Crystal, System, Functional, Remark, Result
low-density amorphous structure of InGaZnO4 at 4.75 grams per cubic centimetre, "O atom (bonded to 1 In, 1 Ga and 1 Zn; 3.96 Å from the defect) at interstitial H (charge +1; as a hydroxyl; nearest metals Zn at 2.5 Å, In at 2.6 Å, Zn at 2.6 Å, In at 2.8 Å and In at 3.0 Å)", LAK on r2SCAN geometries, such values missed their lab check; a learned potential made the glass, nuclear quadrupole coupling constant C_Q of ¹⁷O 3.47 MHz
amorphous SiO2 with 4.1 OH/nm², "reaction [C2H3O2]* + MoO2Cl2 → Cl* + [C2H3O2]MoO2Cl at a full inhibitor layer of acetic acid (bound by AcOH + OH* → C2H3O2* + H2O; 3.4 per nm²), less one molecule per cell,, 1.45 nm² supercell", ωB97M-V//r2SCAN+rVV10, not checked against measurements; one patch of a glass that a learned potential made; the slab has a lower form, ΔE‡ relative to the separated reactants 0.69 eV; Ea from the adsorbed state 1.55 eV; energy of the adsorbed products relative to the separated reactants -0.74 eV; overall energy change of reaction from isolated reactants to isolated products 0.30 eV
pristine (0001) facet of Ru, "ordered monolayer of the phosphonic acid C11H26NO3P (R-PO(OH)2 → RPO3H* + ½ H2, R = 11-aminoundecyl), grafting density 3.97 molecules/nm², 1 per simulation cell", rev-vdW-DF2, not checked against measurements, "reaction energy per molecule relative to the uncoated surface and gas-phase molecules (negative = favorable) -2.99 eV; areal reaction energy ΔE/A (uncoated surface and gas as reference, ΔE < 0 favorable) -11.9 eV/nm²; substrate work function before coating 5.34 eV"
a free-standing (111) film of 5 cation layers cut from polar orthorhombic (Pca21) HfO2, "polar axis c, with 1 HF taken up on each face per 45 Å² cell", r2SCAN on r2SCAN+rVV10 geometries, not checked against measurements; includes the effect of the field from its faces' net charge, "slab energy in excess of the bulk crystal and free HF at 0 K, divided by the total area of both surfaces 0.716 J/m2; ΔE vs. bulk m-phase (P21/c) and free HF at 0 K 262.3 meV per cation; integral adsorption energy per HF, starting from the uncovered film (negative for exothermic uptake) -2.204 eV"